Calculated properties

At the r2SCAN+rVV10 level, NbWS5 (Pm, no. 6) shows a ΔE_f of -0.9 eV atom⁻¹.
At the DFT (r2SCAN) level, Ta3O4N (P2_1/m, no. 11) shows a ΔE_f of -2.4 eV atom⁻¹.
According to r2SCAN+U, CuSiF6 (P-1, no. 2) has a ΔE_f of -2.8 eV atom⁻¹.
According to r2SCAN+rVV10, AgCu2PO4 (P2/c) has a ΔE_f of -1.3 eV atom⁻¹.
At the r2SCAN+rVV10 level, Sb2SiS5 (I4mm, no. 107) shows a ΔE_f of -0.3 eV atom⁻¹.
According to DFT (r2SCAN), Mg3MnScN4 (P2_1/m, no. 11) has a ΔE_f of -1.1 eV atom⁻¹.
According to DFT (r2SCAN), Ti2VCo3H5 (P4/nmm) has a ΔE_f of -0.3 eV atom⁻¹.
According to r2SCAN+rVV10, Ba3Mn4Zn4As4Te5 (P-4m2) has a ΔE_f of -0.9 eV atom⁻¹.